DFT results

| crystal | space group | functional | result |
|---|---|---|---|
| RhLaC2 | Cc | r2SCAN | carbon 2p occupation number per atom 3.1; band center ε_2p − EF of occupied C states -5.07 eV |
| Fe8TaZrHf2 | P3m1 | r2SCAN | hafnium 5d occupation number per atom 3.2; band center ε_5d − EF of occupied Hf states -2.42 eV; zirconium 4d occupation number per atom 3.2; band center ε_4d − EF of occupied Zr states -2.48 eV; tantalum 5d occupation number per atom 4.0; band center ε_5d − EF of occupied Ta states -2.45 eV |
| ZnSiAsP | Cc | r2SCAN | zinc 3d occupation number per atom 10; normalized first moment of the occupied Zn 3d projected density of states about the VBM -6.91 eV; silicon 3p occupation number per atom 2.4; arsenic 4s occupation number per atom 1.6; normalized first moment of the occupied As 4s projected density of states about the VBM -10.95 eV; arsenic 4p occupation number per atom 4.0 |
| MnTi2 | I4/mmm | r2SCAN | titanium 3d occupation number per atom 2.9; band center ε_3d − EF of occupied Ti states -1.60 eV; manganese 3d occupation number per atom 6.0; band center ε_3d − EF of occupied Mn states -1.49 eV |
| ScBi2K3Te6 | C2/m | r2SCAN+rVV10 | potassium 3p occupation number per atom 6.0; normalized first moment of the occupied K 3p projected density of states about the VBM -13.75 eV; bismuth 6s occupation number per atom 2.0; normalized first moment of the occupied Bi 6s projected density of states about the VBM -10.26 eV; bismuth 6p occupation number per atom 2.5; scandium 3d occupation number per atom 1.6 |
| TiCu2Cs2S4 | P42/mcm | r2SCAN+rVV10 | sulfur 3p occupation number per atom 4.9; normalized first moment of the occupied S 3p projected density of states about the VBM -2.93 eV |
| Sn2In6Co | P-62m | r2SCAN | tin 5s occupation number per atom 1.4; band center ε_5s − EF of occupied Sn states -7.00 eV; tin 5p occupation number per atom 2.6; band center ε_5p − EF of occupied Sn states -2.99 eV |
| CoCu2SeO6 | C2/c | r2SCAN+U | copper 3d occupation number per atom 9.2; normalized first moment of the occupied Cu 3d projected density of states about the VBM -3.76 eV; cobalt 3d occupation number per atom 7.2; normalized first moment of the occupied Co 3d projected density of states about the VBM -2.71 eV; selenium 4p occupation number per atom 1.5; normalized first moment of the occupied Se 4p projected density of states about the VBM -7.07 eV |
| InPdSr2 | R3m | r2SCAN+rVV10 | palladium 4d occupation number per atom 9.5; band center ε_4d − EF of occupied Pd states -2.89 eV; indium 5s occupation number per atom 1.5; band center ε_5s − EF of occupied In states -5.53 eV; indium 5p occupation number per atom 2.7; band center ε_5p − EF of occupied In states -1.78 eV |
| ZnCu3Zr8 | P4/mmm | r2SCAN | zirconium 4d occupation number per atom 3.2; band center ε_4d − EF of occupied Zr states -1.69 eV; copper 3d occupation number per atom 9.7; band center ε_3d − EF of occupied Cu states -3.49 eV; zinc 3d occupation number per atom 9.9; band center ε_3d − EF of occupied Zn states -7.43 eV |
| Sn2In3Mg2 | P-1 | r2SCAN | indium 5s occupation number per atom 1.4; band center ε_5s − EF of occupied In states -4.86 eV; indium 5p occupation number per atom 2.1; band center ε_5p − EF of occupied In states -3.60 eV; tin 5s occupation number per atom 1.6; band center ε_5s − EF of occupied Sn states -6.74 eV |
| SnNa8P4 | Fd-3m | r2SCAN | tin 5s occupation number per atom 1.2; normalized first moment of the occupied Sn 5s projected density of states about the VBM -7.80 eV; tin 5p occupation number per atom 2.5; phosphorus 3p occupation number per atom 4.5; normalized first moment of the occupied P 3p projected density of states about the VBM -1.07 eV |
| Y5RuSi2 | Pbam | r2SCAN | yttrium 4d occupation number per atom 2.0; band center ε_4d − EF of occupied Y states -1.94 eV; ruthenium 4d occupation number per atom 7.6; band center ε_4d − EF of occupied Ru states -2.14 eV; silicon 3p occupation number per atom 3.3; band center ε_3p − EF of occupied Si states -2.05 eV |
| C8H18MnN16O6 | P-1 | r2SCAN+rVV10 | manganese 3d occupation number per atom 5.2; normalized first moment of the occupied Mn 3d projected density of states about the VBM -1.66 eV; carbon 2p occupation number per atom 2.3; normalized first moment of the occupied C 2p projected density of states about the VBM -6.11 eV; oxygen 2p occupation number per atom 5.0; normalized first moment of the occupied O 2p projected density of states about the VBM -5.63 eV |
| Ga3ZnZr3 | C2/m | r2SCAN | gallium 4p occupation number per atom 2.6; band center ε_4p − EF of occupied Ga states -2.57 eV |
| Sn4Y5 | P63/mcm | r2SCAN | yttrium 4d occupation number per atom 2.1; band center ε_4d − EF of occupied Y states -1.78 eV; tin 5s occupation number per atom 1.4; band center ε_5s − EF of occupied Sn states -7.26 eV; tin 5p occupation number per atom 3.0; band center ε_5p − EF of occupied Sn states -1.98 eV |